formula & functional & longest intra-adsorbate Ru-C bond length [Å] \\
\hline
Ru(cyclo[C(CH2CH2)CHCHCHCH]) adsorbed on Al/Ru-terminated RuAl(110) & rev-vdW-DF2 & 2.29 \\